{"compound": "tetragonal ZrS", "space_group": "P4/nmm, #129", "system": "tungsten atom occupying a zirconium lattice site (W_Zr), site fraction 1/16", "method": "DFT-r2SCAN", "substitution energy [eV]": 3.48}
{"compound": "tetragonal CuPt₄Ca₂Ge₃", "space_group": "P4̄m2, #115", "system": "neutral missing platinum atom (v_Pt) (site 3 of 3), 30 atoms per supercell, pure elements as reference", "method": "PET-OMat-S (machine-learned potential)", "formation energy [eV]": 1.37}